formula	space group	system	theory	remark	result
Mg4GeS5	I4	-	r²SCAN	-	incompressibility 73 GPa
hafnium(IV) nitride	C2/m	-	LDA	doubtful: it includes the strain energy of another functional's geometry	E_form -1.97 eV atom⁻¹
TiVO3	R3c	-	PET-OMat-S (machine-learned potential)	not the ground state	average volume per atom 10.9 Å³ per atom
cadmium mercury zinc telluride Cd5HgZn2Te8	P3m1	-	GGA-PBEsol	-	elastic stiffness constant C13 28.28 GPa; elastic stiffness constant C33 78.66 GPa; elastic stiffness constant C44 12.59 GPa; Poisson's ratio (Hill) 0.342; longitudinal wave velocity of the polycrystalline aggregate 3.212 km/s; transverse sound velocity vt of the polycrystalline aggregate 1.575 km/s
Sn5S2Se2Te	R3m	+2.4% biaxial strain parallel to (10-10)	r²SCAN	doubtful: the cells may differ in a second way, such as a distortion that only some of them made, so their differences needn't come from the stated change	lowest ω_opt(Γ) (< 0 if imaginary) 25.62 1/cm
Ag2Ga2S3Te	C2	-	PET-OMat-S (machine-learned potential)	-	lowest ω_opt(Γ) (< 0 if imaginary) 16.23 1/cm
strontium magnesium copper silicide SrMgCu2Si2	P-3m1	-	r²SCAN	-	c-axis resistivity–mean free path product 17.67 10⁻¹⁶ Ω m²
CdSn3 intermetallic	I4/mmm	lattice parameters set to InSn3 values	HSE	-	theoretical band-gap energy 0.00 eV
Ti2Cr2CN	Imma	-	HSE	-	E_form -0.61 eV atom⁻¹
silver lead bromide AgPbBr3	Pm	+2.4% (001) biaxial strain, out-of-plane dimension fixed	r²SCAN+rVV10	-	energy relative to the unstrained structure 5.449 meV/atom; mean biaxial stress (tension positive) 0.983 GPa
cesium potassium lithium telluride CsKLi2Te2	P-3m1	-	WC	-	effective mass of electrons 0.24 m_e
Na2ZnGeCl6	R3	-	r²SCAN	-	lowest ω_opt(Γ) (< 0 if imaginary) 43.90 1/cm; mean electronic dielectric constant ε∞ 2.866; polarization-averaged long-wavelength refractive index 1.693; Δn (ne − no) -0.080